Computed values

| Crystal | Symmetry | Case | Theory | Remark | Result |
|---|---|---|---|---|---|
| SrAuZn$_{2}$Sn | I4mm | - | GGA-PBEsol | - | D(E) averaged from about 0.4 eV below to about 0.4 eV above E$_{F}$ 0.375 states/eV per atom |
| Heusler TiCo2Al | Fm-3m | Cu substituting for Co, 1 in 16 | r²SCAN | doubtful: the average over energy may be far from the value at the Fermi level itself, and can even change the other way | spin polarization around the Fermi energy 69.43 % |
| CaPd$_{2}$NiGa$_{4}$ | R-3m | - | PBEsol+DMFT | - | maximum long-time d-shell magnetic moment in the paramagnetic phase 0.036 μB; largest instantaneous d-shell moment m$_{inst}$ 0.956 μB |
| ordered AlP$_{0.25}$As$_{0.25}$Sb$_{0.5}$ | Cm | - | HSE | - | formation enthalpy -0.44 eV per atom |
| stannite Cu$_{2}$ZnSnS$_{4}$ | - | Ge$_\text{Zn}$, 1 in 4 | GGA-PBEsol | - | substitutional energy 2.01 eV |
| (100) ordered Mg$_{0.4}$Cd$_{0.4}$Zn$_{0.2}$S surface | Imm2 | 4.0 Å film | HSE12s+SOC | - | electron affinity χ 3.23 eV |
| TaZn$_{7}$ | Fm-3m | Hg$_\text{Zn}$ (next to 12 Zn), 1 in 28 | r²SCAN | - | cell length a 7.832 Å; mean dopant–neighbour distance over the 12 closest atoms 2.830 Å; relative change in mean atomic volume 1.513 % |
| IrSiTe | P2$_{1}$/c | - | HSE | - | calculated lowest direct band-gap energy E$_{dir}$ 1.870 eV |
| TiNb$_{2}$Ru$_{3}$ | P4/mmm | - | GGA-PBEsol | - | D(E) averaged from about 0.2 eV below to about 0.2 eV above E$_{F}$ 0.957 states/eV per atom |
| RuO2 | P42/mnm | (100) surface, 6.7 Å film | r²SCAN | - | D(E) averaged from about 0.2 eV below to about 0.2 eV above E$_{F}$ 0.610 states/eV per atom |
| Ba2HgPSb | P21/m | (010) surface, 11.7 Å film | r²SCAN | - | surface formation energy 0.66 J/m^2 |
| CrSeI | P2$_{1}$/m | - | r²SCAN | - | net magnetization 1.00 Bohr magnetons per atom |
| (100) WRh$_{3}$ surface | I4/mmm | 7.6 Å film | MACE-MPA-0 (machine-learned potential) | - | surface formation energy 2.60 J/m^2 |
| As$_{4}$O$_{2}$Se$_{3}$S | Cm | - | SevenNet-0+D3(BJ) (machine-learned potential) | - | formation enthalpy -0.41 eV per atom |
| Sr$_{2}$ZnO$_{2}$I$_{2}$ | - | 2D slab | HSEsol | - | VBM depth below vacuum 6.19 eV |
| SrAg4In8 | C2/m | neutral Ag-on-In antisite (10-fold site), 26-atom cell, from the pure elements | PET-OMat-S (machine-learned potential) | - | ΔE$_{f}$ -0.29 eV |
| TiRh$_{3}$In$_{2}$ | P4/mmm | - | r²SCAN | - | bulk modulus B 177 GPa |
| Mg$_{4}$IrPtAl$_{2}$ | P-6m2 | - | rev-vdW-DF2 | - | calculated energy band gap 0.00 eV |
| Cs$_{5}$CuAs$_{2}$ | R-3m | K$_\text{Cs}$ (14-fold site), 1 in 20 | optPBE-vdW | - | calculated largest E$_{g}$ near the Fermi energy 0.572 eV; calculated E$_{LUMO}$ − E$_{HOMO}$ 0.572 eV |
| Ti$_{2}$IrGe$_{2}$ | C2/m | As$_\text{Ge}$ (4-fold site), 1 in 12 | r²SCAN | - | cell length a 9.628 Å; b-axis lattice constant 3.928 Å; unit cell dimension c 9.442 Å; mean dopant–neighbour distance over the 4 closest atoms 2.460 Å; relative change in mean atomic volume 0.021 % |
| AgZnInSe$_{3}$ | Cm | Tl$_\text{In}$, 1 in 6 | r²SCAN | - | cell length a 13.95 Å; b-axis lattice constant 4.164 Å; unit cell dimension c 6.022 Å; mean dopant–neighbour distance over the 4 closest atoms 2.685 Å; relative change in mean atomic volume 0.488 % |
| Y$_{4}$Zn$_{3}$Al | Pmmm | C$_\text{i}^{0}$, 32-atom cell, from the pure elements | HSE | doubtful: it includes the strain energy of another functional's geometry | ΔE$_{f}$ -0.13 eV |
| (100) Cs$_{2}$MgI$_{4}$ surface | I4/mmm | 5.8 Å film | GGA-PBEsol | - | calculated lowest direct band-gap energy E$_{dir}$ 3.349 eV |
| (11-20) BaPdP surface | P6$_{3}$/mmc | 4.2 Å film | MACE-MPA-0 (machine-learned potential) | - | surface formation energy 0.79 J/m^2 |
| ordered Cu$_{2}$GeTe$_{1.5}$Se$_{1.5}$ | P1 | - | GGA-PBEsol | - | volume per atom 23.6 Å³/atom |
| SrP | P-62m | S$_\text{P}$ (site 1 of 2), 1 in 18 | GGA-PBEsol | - | substitutional energy -0.68 eV |
| BaFe2Al9 | P6/mmm | neutral B interstitial, 24-atom cell | revTPSS | - | D(E) averaged from about 0.4 eV below to about 0.4 eV above E$_{F}$ 0.362 states/eV per atom |
| MgWPt$_{2}$ | P4/mmm | Pt$_\text{Mg}^{0}$, 32-atom cell | r²SCAN | - | average outward relaxation of the first-neighbor shell around the defect -0.021 Å; displacement d$_{max}$ of the most displaced host atom 0.104 Å |
| NiAlS2 | I-42d | - | GGA-PBEsol | - | D(E) averaged from about 0.4 eV below to about 0.4 eV above E$_{F}$ 0.603 states/eV per atom; spin polarization around the Fermi energy -48.54 %; polycrystalline shear modulus in the Voigt-Reuss-Hill approximation 26.54 GPa; isotropic Young's modulus in the Voigt–Reuss–Hill (VRH) scheme 73.05 GPa; C11 114.4 GPa; C12 92.82 GPa |
| AtCl$_{3}$ | Cmc2$_{1}$ | O$_\text{Cl}$ (site 3 of 3), 1 in 24 | DSH | - | calculated E$_{LUMO}$ − E$_{HOMO}$ 2.522 eV; net spin magnetisation per cell 1 μB; maximum local spin moment 0.660 μB |
| Pt$_{8}$Au | I4/mmm | N$_\text{i}^{0}$, 27-atom cell | GGA-PBEsol | - | D(E) averaged from about 0.4 eV below to about 0.4 eV above E$_{F}$ 1.248 states/eV per atom |
| Ag$_{2}$MnSbSe$_{4}$ | Pmn2$_{1}$ | v$_\text{Ag}^{0}$, 32-atom cell | GGA-PBEsol | - | D(E) averaged from about 0.4 eV below to about 0.4 eV above E$_{F}$ 0.356 states/eV per atom; spin polarization around the Fermi energy 74.38 %; net spin magnetisation per cell 15 μB; maximum local spin moment 3.611 μB |